MACE-MPA-0 (machine-learned potential) predicts that the (110) surface of ZrTiO4 (I41md) (9.4 Å film) has a specific surface energy of 0.7 J m-2.
DFT (r2SCAN) gives the (110) facet of tetragonal Ti5Se4 (No. 87) (13.6-Å-thick slab) a specific surface energy of 0.6 J m-2.
DFT (PBEsol) predicts that the (001) facet of tetragonal Hf8Al (No. 139) (6.4-Å-thick slab) has a specific surface energy of 1.9 J m-2.
HSEsol predicts that the (10-10) facet of trigonal FeCo3Ni8 (No. 162) (7.4-Å-thick slab) (remark: doubtful: it includes the strain energy of another functional's geometry) has a specific surface energy of 2.1 J m-2.
r²SCAN+SOC predicts that the (100) surface of MgTi2Pt2 (P4/mbm) (11.3 Å film) has a specific surface energy of 2.3 J m-2.
DFT (r2SCAN) predicts that the (11-20) surface of SrIn2P2 (R-3m) (6.1 Å film) has a specific surface energy of 0.9 J m-2.
r²SCAN+D3(BJ)-ATM+SOC gives the (110) surface of Ta4NbMo5 (P4/mmm) (4.5 Å film) (remark: doubtful: it includes the strain energy of another functional's geometry) a specific surface energy of 3.2 J m-2.
DFT (r2SCAN) gives the (001) facet of monoclinic BaTiO3 (No. 15) (11.9-Å-thick slab) a specific surface energy of 0.6 J m-2.
DFT (PBEsol) predicts that the (11-20) facet of trigonal SrAl2H2 (No. 164) (13.5-Å-thick slab) has a specific surface energy of 1.2 J m-2.
DFT (r2SCAN) gives the (010) facet of monoclinic CuZnGaSe3 (No. 8) (5.9-Å-thick slab) a specific surface energy of 0.4 J m-2.
DFT (PBEsol) gives the (110) facet of tetragonal Fe4Al3Si (No. 123) (7.9-Å-thick slab) a specific surface energy of 2.4 J m-2.
DFT (PBEsol) gives the (110) facet of orthorhombic CdHg2Te3 (No. 22) (6.0-Å-thick slab) a specific surface energy of 0.0 J m-2.